First-principles data

1. Ca2SbSe [C2/m]: r2SCAN+rVV10 absorption of a small sphere in water (400 to 700 nm) 19 μm²/μm³, absorption of a small sphere in water (700 to 1350 nm) 12 μm²/μm³
2. tetragonal LaNiPdP2 [P4/nmm]: r2SCAN permittivity at 633 nm (ε1) 2.8, permittivity at 633 nm (ε2) 16
3. C16H8Ag2F6N2O4 [C2/c]: r2SCAN+rVV10 bulk modulus 18 GPa
4. monoclinic Y2Os2Ge2B [C2/m]: r2SCAN mean Bader charge (Y) 1.76 e, mean Bader charge (Os) -1.16 e, mean Bader charge (Ge) -0.41 e, mean Bader charge (B) -0.38 e
5. Fe2Pt6Au [C2/m]: r2SCAN plasma frequency 4.06 eV, rms Fermi velocity 3.72 ×10⁵ m/s, resistivity times mean free path 13.9 ×10⁻¹⁶ Ω m², lowest plasma frequency 3.83 eV, highest plasma frequency 4.43 eV, resistivity times mean free path along best axis 12.7 ×10⁻¹⁶ Ω m²
6. orthorhombic NdCo2Al8 [Pbam]: r2SCAN shear modulus 76.9 GPa, Young's modulus 188 GPa, Poisson ratio 0.22, density 4.50 g/cm³, hydrostatic bulk modulus 112 GPa, universal anisotropy index 0.10
7. monoclinic Ca4Cu [C2/m]: r2SCAN elastic constant (C46) 0.2 GPa
8. orthorhombic ScRuRhIn [Pmmm]: r2SCAN volume 16 Å³/atom
9. CsAt [Pm-3m]: r2SCAN+rVV10 electrons per atom (filled shells, Cs 5p) 6.0, band centre from the valence band top (filled shells, Cs 5p) -7.77 eV, electrons per atom (filled shells, At 6p) 5.7, band centre from the valence band top (filled shells, At 6p) -0.78 eV
10. orthorhombic La11Pd4Ga9 [Cmmm]: r2SCAN states at the Fermi level 0.55 per eV per atom
11. monoclinic Co5Ga [C2/m]: r2SCAN nearest neighbours (Co–Co) 2.45 Å, nearest neighbours (Co–Ga) 2.52 Å
12. tetragonal Fe3RuRh12 [P4/mmm]: r2SCAN nearest neighbours (Fe–Rh) 2.64 Å, nearest neighbours (Rh–Rh) 2.67 Å, nearest neighbours (Ru–Rh) 2.67 Å
13. Ni6Cu5Ga [Immm]: r2SCAN states at the Fermi level per eV per atom of its element (Ni 3d) 0.85, states at the Fermi level per eV per atom of its element (Cu 3d) 0.20, states at the Fermi level per eV per atom of its element (Ga 4s) 0.089, states at the Fermi level per eV per atom of its element (Ga 4p) 0.20
14. Ca2Pd4ZnGe3 [P-4m2]: r2SCAN electrons per atom (filled shells, Ge 4p) 3.2, band centre from the Fermi level (filled shells, Ge 4p) -3.15 eV
15. cubic TiIrZnGa [F-43m]: r2SCAN distance to the next valence band 0.00 eV
16. orthorhombic Mg2Ag3Al [Cmmm]: r2SCAN mean Bader charge (Mg) 1.57 e, mean Bader charge (Ag) -1.38 e, mean Bader charge (Al) 1.00 e